crystal, space group, functional, result
RbBrCl3, P1, r2SCAN+rVV10 shifted to the HSE06 gap, principal index of refraction at λ = 589 nm with vibration direction 39° from c 1.59; n(589 nm) at 51° from the b axis 2.02; n(589 nm) at 49° from the b axis 2.44
Dion–Jacobson RbPrNb2O7, Imma, r2SCAN shifted to the HSE06 gap, refractive index n along [100] at λ = 589 nm 2.05; index of refraction along b at a wavelength of 589 nm 2.07; refractive index n in the crystallographic c direction at λ = 589 nm 2.07
C12H16N2O4S2, P2_1, r2SCAN+rVV10 shifted to the HSE06 gap, principal index of refraction at λ = 589 nm with vibration direction 45° from c 1.68; index of refraction along b at a wavelength of 589 nm 1.78; real part of the refractive index at 589 nm with the electric field 22° off the a axis 1.95
Bi2 O9 Pa1 Rb3, P-3m1, r2SCAN shifted to the HSE06 gap, n_⊥c (λ = 589 nm) 2.35; refractive index n in the crystallographic c direction at λ = 589 nm 2.56
Cr3 In1 S5, C2/m, r2SCAN shifted to the HSE06 gap, principal index of refraction at λ = 589 nm with vibration direction 10° from c 3.60; real part of the refractive index at 589 nm with the electric field 42° off the a axis 3.76; index of refraction along b at a wavelength of 589 nm 3.96
Ni1 Pt3 Se6 Tl2, P-3m1, r2SCAN shifted to the HSE06 gap, n_⊥c (λ = 589 nm) 3.98; refractive index n in the crystallographic c direction at λ = 589 nm 3.92
F4 In1 Na1 Zn1, P2_1/m, r2SCAN shifted to the HSE06 gap, real part of the refractive index at 589 nm with the electric field 18° off the a axis 1.71; index of refraction along b at a wavelength of 589 nm 1.71; principal index of refraction at λ = 589 nm with vibration direction 13° from c 1.76
C2H18CdN2O12S2, P-1, r2SCAN+rVV10 shifted to the HSE06 gap, n(589 nm) at 17° from the b axis 1.54; real part of the refractive index at 589 nm with the electric field 37° off the a axis 1.56; principal index of refraction at λ = 589 nm with vibration direction 26° from c 1.56
Cu4O(PO4)2, P-1, r2SCAN shifted to the HSE06 gap, "n(589 nm, E nearly ⊥ ac) 1.82; principal index of refraction at λ = 589 nm with vibration direction 49° from c 1.96; real part of the refractive index at 589 nm with the electric field 26° off the a axis 1.97"
H2 I4 La1 Y1, P-6m2, r2SCAN+rVV10 shifted to the HSE06 gap, n_⊥c (λ = 589 nm) 2.35; refractive index n in the crystallographic c direction at λ = 589 nm 2.33
Al2 Cr1 S4, I-4, r2SCAN shifted to the HSE06 gap, n_⊥c (λ = 589 nm) 2.27; refractive index n in the crystallographic c direction at λ = 589 nm 2.22
Bi2 Cr1 Mn1 O6, P1, r2SCAN+U shifted to the HSE06 gap, refractive index at 589 nm nearly normal to the ab plane 2.44; real part of the refractive index at 589 nm with the electric field 13° off the a axis 2.73; n(589 nm) at 15° from the b axis 2.73
Np1 O6 Pt1 Sr1, P-31c, r2SCAN shifted to the HSE06 gap, n_⊥c (λ = 589 nm) 2.41; refractive index n in the crystallographic c direction at λ = 589 nm 2.10
Br4 Cs2 I2 Sn1, I4/mmm, r2SCAN+rVV10 shifted to the HSE06 gap, n_⊥c (λ = 589 nm) 2.11; refractive index n in the crystallographic c direction at λ = 589 nm 2.38
Ag2 F8 Zr1, P-3m1, r2SCAN shifted to the HSE06 gap, n_⊥c (λ = 589 nm) 1.67; refractive index n in the crystallographic c direction at λ = 589 nm 3.78
Cs1 H8 K3 Zn2, P-3m1, r2SCAN shifted to the HSE06 gap, n_⊥c (λ = 589 nm) 1.69; refractive index n in the crystallographic c direction at λ = 589 nm 1.73
C2H12O4S, P2_1/c, r2SCAN+rVV10 shifted to the HSE06 gap, real part of the refractive index at 589 nm with the electric field 34° off the a axis 1.52; index of refraction along b at a wavelength of 589 nm 1.57; principal index of refraction at λ = 589 nm with vibration direction 44° from c 1.59
Ag1 F4 Rh1, P2_1/c, r2SCAN shifted to the HSE06 gap, principal index of refraction at λ = 589 nm with vibration direction 38° from c 2.07; index of refraction along b at a wavelength of 589 nm 2.11; real part of the refractive index at 589 nm with the electric field 44° off the a axis 2.13
Br4 Cs2 Yb1, I4/mmm, r2SCAN shifted to the HSE06 gap+SOC, n_⊥c (λ = 589 nm) 1.77; refractive index n in the crystallographic c direction at λ = 589 nm 1.71
PbGe(PO4)2, C2/m, r2SCAN shifted to the HSE06 gap, real part of the refractive index at 589 nm with the electric field 16° off the a axis 1.78; index of refraction along b at a wavelength of 589 nm 1.78; principal index of refraction at λ = 589 nm with vibration direction 11° from c 1.83
Ag3RuCl2F6, C2/m, r2SCAN shifted to the HSE06 gap, real part of the refractive index at 589 nm with the electric field 8° off the a axis 1.22; index of refraction along b at a wavelength of 589 nm 1.75; refractive index at 589 nm nearly normal to the ab plane 1.95
Ag1 N1 Sr2, R3m, r2SCAN+rVV10 shifted to the HSE06 gap, n_⊥c (λ = 589 nm) 1.75; refractive index n in the crystallographic c direction at λ = 589 nm 4.65
Na2UO2(P2O7), Pna21, r2SCAN shifted to the HSE06 gap, refractive index n along [100] at λ = 589 nm 1.70; index of refraction along b at a wavelength of 589 nm 1.73; refractive index n in the crystallographic c direction at λ = 589 nm 1.69
Ag2 S3 Te1, Cmc2_1, r2SCAN+rVV10 shifted to the HSE06 gap, refractive index n along [100] at λ = 589 nm 3.13; index of refraction along b at a wavelength of 589 nm 2.76; refractive index n in the crystallographic c direction at λ = 589 nm 2.95